## 1L BiOI supported on Fe(110)
r²SCAN+rVV10 results
rigid work of separation: 0.728 J/m2
vertical separation dz at the interface: 2.542 Å
contact work function: 5.068 eV
change in vacuum level upon adsorption of the 2D material: -0.908 eV

## TiSi2(001) (Fddd)/monoclinic Ta2O5(100)
r²SCAN+rVV10 results
shortest interatomic distance across the interface: 1.79 Å
interfacial dipole: -1.25 eV

## Fm-3m Al(111) on I4/mmm Ba2HfS4(001)
r²SCAN+rVV10 with HSE06 band edges results
remark: this method failed a lab check: a barrier's change between two metals on one substrate
n-type Schottky barrier: -0.51 eV
p-type Schottky barrier: 2.13 eV

## HfO2(101) (tetragonal zirconia structure)/Pt(111) interface
r²SCAN+rVV10 results
remark: this method failed a lab check: a work of adhesion's change between two substrates
work of separation: 1.30 J/m2
Wad (capped at 2γ_metal): 1.30 J/m2
equilibrium wetting angle θeq: 112 °

## InAs(110) with a TaSi2 overlayer
r2SCAN results
interfacial energy: 1.59 J/m2

## cubic YN(100) on cubic GaAs(100)
r²SCAN+rVV10 with HSE06 band edges results
valence-band edge of the film above that of the substrate: -1.37 eV
conduction-band edge of the film above that of the substrate: -1.61 eV

## crystalline Ni3Tc on amorphous HfO2
r2SCAN results
remark: a learned potential made the glass
vacuum work function of the electrode cleaved from the insulator: 4.825 eV
unrelaxed work of adhesion: 1.662 J/m2

## InTaO4(−111) (wolframite type)/TiN(001) interface
r²SCAN+rVV10 results
film–substrate separation: 1.91 Å